Calculated properties

PBEsol predicts that a (010) film of Ti3Ir2NiIn2Al (about 13 Å thick (on the ordered crystal's own axes)) has a vacuum work function of 4.5 eV. PET-OMat-S (machine-learned potential) predicts that K2Sb2STe3 in P1 has an E_f of -0.6 eV per atom. MVS predicts that Co2FeMn in I-4m2 has an electronic DOS in a window of about ±0.4 eV centered on the Fermi energy of 0.885 states/eV per atom, a spin polarization around the Fermi energy of -68.33 % and a highest spin moment of any atom of 3.362 μ_B. r²SCAN gives a (11-20)-oriented surface of InSbO3 in R3m (5.9 Å thick layer) (remark: doubtful: it includes the strain energy of another functional's geometry) a surface energy of 1.0 J m⁻². LDA gives the (10-10) surface of Sc3CoAl3Sn2 in P-62m (12.0 Å film) (remark: doubtful: it includes the strain energy of another functional's geometry) a surface energy of 1.3 J m⁻². r2SCAN+D3(BJ)-ATM gives a (110)-oriented surface of V2Ti in I4/mmm (4.3 Å thick layer) an electronic DOS in a window of about ±0.2 eV centered on the Fermi energy of 1.736 states/eV per atom. WC predicts that F substituting for O (next to 3 Ga and 1 Ni) in NiGa2O4 in Imma (1 in 16) (remark: not the ground state; doubtful: the moment doesn't fit the electron count, so bands are partly filled on this k-mesh) has a theoretical HOMO-LUMO gap of 0.000 eV. HSE06 gives Cu3Y3CdMg2 in Amm2 a compression modulus of 62 GPa. LDA gives In3NPSb in Cm an electronic DOS in a window of about ±0.4 eV centered on the Fermi energy of 0.149 states/eV per atom. optB88-vdW predicts that a Sb atom occupying a S lattice site in MoSTe in Pnma (site fraction 1/8) (remark: doubtful: it includes the strain energy of another functional's geometry) has a ΔE_sub of 2.7 eV. OFR2 predicts that a neutral N interstitial defect in Al4NiCo2Ru in P4/mmm (pure-element reservoirs, 32-atom supercell) (remark: doubtful: it includes the strain energy of another functional's geometry) has a formation energy E_f of 1.1 eV. HSE06 predicts that a (001)-oriented surface of NbSeI in F-43m (10.7 Å thick layer) has a theoretical VBM–CBM gap of 1.1 eV. r²SCAN gives ZnRh2Mo in P4/mmm an atomic volume of 14 Å³/atom. HSE06 gives a neutral missing Yb atom in C15 Pt2Yb (24-atom supercell, Yb-rich conditions) (remark: doubtful: it includes the strain energy of another functional's geometry) a formation energy E_f of 2.5 eV. PBEsol predicts that a (001)-oriented surface of Pd2Eu5 in C2/c (3.8 Å thick layer) has a ⟨dNN⟩ of 2.903 angstrom, a geometric slab thickness excluding atomic radii of 3.582 angstrom and a minimum nearest-neighbour distance of 2.847 angstrom. r²SCAN gives a Cr atom occupying a Nb lattice site in Al2Nb3C in P4_132 (4.17% Cr doping) (remark: doubtful: the moment doesn't fit the electron count, so bands are partly filled on this k-mesh) a theoretical HOMO-LUMO gap of 0.000 eV. r²SCAN predicts that a (11-20) film of CaCu2Al (about 10 Å thick, with Si for the outermost Al) has a vacuum work function of 3.6 eV. r2SCAN+rVV10 gives a Nb atom occupying a W lattice site (next to 3 Se and 3 Te) in W3TaSe6Te2 in P-6m2 (site fraction 1/9) an electronic DOS in a window of about ±0.4 eV centered on the Fermi energy of 0.334 states/eV per atom. r2SCAN+SOC gives AlAu2Pd2 in I4/mmm an electronic DOS in a window of about ±0.2 eV centered on the Fermi energy of 0.289 states/eV per atom. N12 gives Ru4Al3B2 in P4/mmm an electronic DOS in a window of about ±0.4 eV centered on the Fermi energy of 0.290 states/eV per atom. PBEsol predicts that a (110)-oriented surface of BeH2 in I-42d (11.1 Å thick layer) has a surface energy of 1.0 J m⁻². HSE06 gives a (001)-oriented surface of Pt2Th in I4/mmm (21.5 Å thick layer) a vacuum work function of 3.6 eV. HSE06 predicts that the (010) surface of Mn2TiSe4 in Cm (7.0 Å film) has a net magnetic moment μ of 1.4 μB per atom. PET-OMat-S (machine-learned potential) predicts that a neutral missing Pd atom (site 5 of 5) in AlPd12Mg3 in P4/mmm (pure-element reservoirs, 32-atom supercell) has a formation energy E_f of 1.1 eV.